Computed values

* Ni3Mo2O8(TeO3) [C2/m], at 300 K: r2SCAN+U lattice thermal conductivity (κl) along [100] 5.3 W/(m·K), lattice contribution to the b-axis thermal conductivity 4.9 W/(m·K), c-axis lattice thermal conductivity 3.9 W/(m·K)
* RhSeF [P3m1], at 300 K: r2SCAN+rVV10 lattice thermal conductivity 19 W/(m·K), κL (isotopically pure) 19 W/(m·K), lattice contribution to the thermal conductivity with 100 nm grains 12 W/(m·K), lattice component of thermal diffusivity 8.0 mm²/s, heat capacity at constant volume (Cv) 2.34 MJ/(m³ K), heat-capacity-weighted anharmonic phonon linewidth as a percentage of frequency 1.1
* BaBi2Ga2O7 [C2], at 300 K: r²SCAN lattice thermal conductivity 1.5 W/(m·K), κL (isotopically pure) 1.5 W/(m·K), lattice contribution to the thermal conductivity with 100 nm grains 1.2 W/(m·K), lattice component of thermal diffusivity 0.79 mm²/s, heat capacity at constant volume (Cv) 1.86 MJ/(m³ K), heat-capacity-weighted anharmonic phonon linewidth as a percentage of frequency 3.2
* Ca2GeO4 [Fddd, no. 70], 600 K: r²SCAN lattice thermal conductivity 3.8 W/(m·K), κL (isotopically pure) 3.8 W/(m·K), lattice contribution to the thermal conductivity with 100 nm grains 3.1 W/(m·K), lattice component of thermal diffusivity 1.4 mm²/s, heat capacity at constant volume (Cv) 2.76 MJ/(m³ K), heat-capacity-weighted anharmonic phonon linewidth as a percentage of frequency 4.6
* CuSe2Br [P21/c, no. 14], 300 K: r2SCAN+rVV10 lattice thermal conductivity 1.1 W/(m·K), κL (isotopically pure) 1.1 W/(m·K), lattice contribution to the thermal conductivity with 100 nm grains 0.84 W/(m·K), lattice component of thermal diffusivity 0.67 mm²/s, heat capacity at constant volume (Cv) 1.59 MJ/(m³ K), heat-capacity-weighted anharmonic phonon linewidth as a percentage of frequency 2.5
* Gd3InO6 [R-3, no. 148], 600 K: r²SCAN lattice thermal conductivity 5.2 W/(m·K), κL (isotopically pure) 5.2 W/(m·K), lattice contribution to the thermal conductivity with 100 nm grains 3.4 W/(m·K), lattice component of thermal diffusivity 2.0 mm²/s, heat capacity at constant volume (Cv) 2.61 MJ/(m³ K), heat-capacity-weighted anharmonic phonon linewidth as a percentage of frequency 3.9
* CdSiP2 [I-42d, no. 122], 600 K: r²SCAN lattice thermal conductivity (κl) along [100] 5.6 W/(m·K), lattice contribution to the b-axis thermal conductivity 5.6 W/(m·K), c-axis lattice thermal conductivity 5.3 W/(m·K)
* CuBO2 [I-42d, no. 122], 300 K: r²SCAN lattice thermal conductivity 5.2 W/(m·K), κL (isotopically pure) 5.2 W/(m·K), lattice contribution to the thermal conductivity with 100 nm grains 4.3 W/(m·K), lattice component of thermal diffusivity 1.6 mm²/s, heat capacity at constant volume (Cv) 3.26 MJ/(m³ K), heat-capacity-weighted anharmonic phonon linewidth as a percentage of frequency 3.5
* chalcopyrite-type ZnSiP2, 600 K: r²SCAN lattice thermal conductivity (κl) along [100] 12 W/(m·K), lattice contribution to the b-axis thermal conductivity 12 W/(m·K), c-axis lattice thermal conductivity 12 W/(m·K)
* MgV2O2F6 [P1, no. 1], 600 K: r2SCAN+U lattice thermal conductivity (κl) along [100] 2.2 W/(m·K), lattice contribution to the b-axis thermal conductivity 2.3 W/(m·K), c-axis lattice thermal conductivity 1.5 W/(m·K)
* BaP3 [C2/m, no. 12], 600 K: r²SCAN lattice thermal conductivity (κl) along [100] 2.1 W/(m·K), lattice contribution to the b-axis thermal conductivity 1.4 W/(m·K), c-axis lattice thermal conductivity 1.2 W/(m·K)
* Ba3MnTi2O9 [P63mc, no. 186], 600 K: r2SCAN+U lattice thermal conductivity (κl) along [100] 2.7 W/(m·K), lattice contribution to the b-axis thermal conductivity 2.7 W/(m·K), c-axis lattice thermal conductivity 2.9 W/(m·K)